{"compound": "h-BN", "space_group": "P63/mmc", "system": "B on N's site next to Be on B's site, at the measured lattice, charge 0, spin 1/2, about Cs symmetry, nucleus: Be with 3 N at 1.59 to 1.92 Å, part of the defect, 2.15 Å from the atom with the most spin", "method": "HSE", "remark": "the sign means little, as η is near 1", "⁹Be quadrupole coupling constant [MHz]": -1.90, "electric field gradient asymmetry parameter": 0.91}